Computed values

C12H12N2Te2 [No. 2], at a pressure of 3 GPa by LDA -> calculated lowest direct band-gap energy E_dir 1.087 eV
Cl2 F1 O1 P1 [No. 14] by HSE06+D3(BJ) -> calculated lowest direct band-gap energy E_dir 7.090 eV
rhombohedral tungsten disulphide, ε_[1-100] = +0.5%, uniaxial by HSE06+D3 -> calculated lowest direct band-gap energy E_dir 2.387 eV, elastic strain energy 0.052 meV/atom, tension-positive uniaxial stress 1.212 GPa [experimental value: unstrained WS2 (3R, R3m): smallest direct gap = 2.06 eV (77 K, A exciton transition energy, exciton binding not added)]
lead tin sulfide (Pb2SnS3) [No. 59], +1% biaxial (001) strain at constant perpendicular cell length by HSE06 -> calculated lowest direct band-gap energy E_dir 1.256 eV, elastic strain energy 1.937 meV/atom, half-trace of the in-plane stress tensor (compression negative) 1.202 GPa
C14H14Cl2N2OZn [P-1] by HSE06+D3(BJ) (remark: doubtful: the cell isn't fully relaxed) -> calculated lowest direct band-gap energy E_dir 2.792 eV, harmonic average of the effective mass of holes over crystal directions 2.031 m₀
Ge1 N4 Si1 Zr1 [No. 74] by HSE06 -> calculated lowest direct band-gap energy E_dir 1.646 eV
strontium lutetium indium telluride (Sr2LuInTe4) [No. 10], at the lattice parameters of Sr2LaInTe4 by LDA -> calculated lowest direct band-gap energy E_dir 0.673 eV
N-niobia, -3.6% biaxial (001) strain at constant perpendicular cell length by r²SCAN (remark: doubtful: the cell isn't fully relaxed) -> calculated lowest direct band-gap energy E_dir 2.651 eV [experimental value: unstrained Nb2O5 (orthorhombic, Pbam): band gap = 3.5 eV]
lanthanum tantalum niobium oxide (La2TaNbO8) [No. 3], under +2.25% shear between [100] and [010] by evGW0@PBEsol -> calculated lowest direct band-gap energy E_dir 6.058 eV
yttrium aluminum telluride (Y3AlTe6) [No. 148] by SG4 (remark: doubtful: the gap is so narrow that the bands may be crossed or inverted) -> calculated lowest direct band-gap energy E_dir 0.965 eV
Be4 Hg1 S2 Te3 [No. 160] by HSE06 -> calculated lowest direct band-gap energy E_dir 0.560 eV
lead zinc sulfide (Pb2Zn3S5) [No. 160] by M06-HF -> calculated lowest direct band-gap energy E_dir 6.431 eV
Yb2O2S [P-3m1], at 3 GPa by DD-PBE0 (remark: 4f levels left out) -> calculated lowest direct band-gap energy E_dir 4.572 eV
ordered Ca3As1.5P0.5 [No. 8], at the lattice parameters of Sr6As3P by r2SCAN0 -> calculated lowest direct band-gap energy E_dir 2.179 eV
bismuth trisulfide [No. 159] by GLLB-SC -> calculated lowest direct band-gap energy E_dir 2.344 eV [experimental value: Bi2S3 (Pnma): smallest direct gap = 1.7 eV (electrodeposited film)]
Al2Ga2S5Se [C2], +0.75% biaxial strain in the (001) plane by HSE06 -> calculated lowest direct band-gap energy E_dir 2.286 eV, harmonic average of the effective mass of holes over crystal directions 0.628 m₀, elastic strain energy 1.446 meV/atom, half-trace of the in-plane stress tensor (compression negative) 1.582 GPa